Mg2Cd4SeTe5 (space group P3m1, #156)
functional: PET-MAD-S 1.6 (machine-learned potential)
single-crystal elastic constant C44: 10.61 GPa
isotropic Poisson ratio (VRH): 0.352
polycrystalline longitudinal elastic wave velocity vl: 3.315 km s⁻¹
transverse sound velocity vt of the polycrystalline aggregate: 1.583 km s⁻¹
Debye temperature from elastic wave velocities: 164.3 K

Li2TiTeO6 (space group Fm-3m)
functional: MACE-MPA-0 (machine-learned potential)
lowest optical phonon frequency at Γ (imaginary shown as negative): -205.6 1/cm

NaMoAl2F6 (space group Fm-3m, #225)
functional: HISS
V/N: 15.7 Å3/atom

NbTiSb (space group P4/nmm, #129)
functional: r²SCAN
crystal density: 7.661 g/cm3
average nearest-neighbor distance ⟨dNN⟩: 2.783 Å
lattice parameter a: 3.874 Å
c-axis length: 7.582 Å
average Nb-site bond length (5 nearest neighbors): 2.834 Å

C6N4 (tetracyanoethylene) (space group P21/c, #14), 1.5 GPa
functional: HSE06+D3(BJ)
theoretical minimum direct band gap: 3.015 eV

PtCu3Ag2 (space group P-3m1, #164)
functional: HSE06
remark: without LO-TO splitting
ω_max(Γ): 210 1/cm

CaIrAl4Si2 (space group P4/mmm, #123)
functional: r2SCAN+SOC
near-Fermi-level density of states (DOS, window half-width ≈ 0.2 eV): 0.187 states/eV per atom

AgAu3Al4 (space group I4mm, #107)
functional: PET-OMAD-S (machine-learned potential)
V/N: 16.3 Å3/atom

Lu2RhNi (space group P4/mmm, #123)
functional: PBEsol
remark: doubtful
near-Fermi-level density of states (DOS, window half-width ≈ 0.2 eV): 0.475 states/eV per atom

MoAl (space group Fd-3m, #227)
functional: LDA
near-Fermi-level density of states (DOS, window half-width ≈ 0.2 eV): 0.278 states/eV per atom

WNbAl10 (space group P312, #149)
functional: HISS
V/N: 15.4 Å3/atom

V2Ga (space group I4/mmm, #139)
functional: r²SCAN
bulk modulus B0: 171 GPa

RbCaAuS2 (space group Cmme, #67)
functional: r2SCAN+SOC
conduction-band effective mass: 0.62 m_e

PbGeSTe (space group Cm, #8)
functional: vdW-DF3-opt2
V/N: 27.0 Å3/atom

Sr2CaPbS4 (space group P2/m, #10)
functional: RPA@r2SCAN
enthalpy of formation: -2.06 eV atom⁻¹

In2AlP2N (space group P3m1, #156)
functional: PBEsol
remark: without LO-TO splitting
ω_max(Γ): 503 1/cm